Calculated properties

Crystal	Symmetry	Functional	Electronic DOS in a window of about ±0.4 eV centered on the Fermi energy [states/eV per atom]
NbW2TaSe8	P3m1	DFT (PBE)	0.364